Q: What does r²SCAN give for the (1 1 0) facet of GeMo2O6 (P42/mnm, no. 136) (slab: large)?
A: The ΔE_H* (r2SCAN) is -0.85 eV.

Task: estimate the r²SCAN result for the (0001) surface of Ni3InSn4Sb (P3m1).
Answer: ΔE_H* (r2SCAN) 0.05 eV, r2SCAN-calculated adsorption energy E_ads for CO -0.89 eV and E_ads(H) − E_ads(CO) (r²SCAN) 0.95 eV

Task: estimate the r²SCAN result for the (0001) surface of Ru9Rh6PdAu8 (P-62m) (slab: large).
Answer: ΔE_H* (r2SCAN) -0.01 eV, r2SCAN-calculated adsorption energy E_ads for OOH 4.40 eV and E_ads(H) − E_ads(OOH) (r²SCAN) -4.40 eV

Task: estimate the r²SCAN result for the (0001) facet of NaNi2SbAs2 (P63/mmc, no. 194) (slab: large).
Answer: ΔE_H* (r2SCAN) 0.00 eV